[HSE06@PBE] aluminum tantalate (AlTaO4) [I41md, #109], (1 1 0) surface plane, 9.2 Å film: ionization potential = 9.20 eV
[PW91] calcium orthostannate (Ca2SnO4) [Pbam, #55], (0 1 0) surface plane, 14.5 Å film: ionization potential = 5.14 eV
[RPBE] Li2FCl [P3m1, #156], (11-20) surface plane, 10.7 Å film: ionization potential = 7.24 eV
[DFT (LDA)] romarchite (tin monoxide), nanosheet, 1 layer: ionization potential = 5.63 eV [lab value: SnO (P4/nmm): ionisation energy 4.65 eV (film, p-type, measured in air, photoelectron spectroscopy in air)]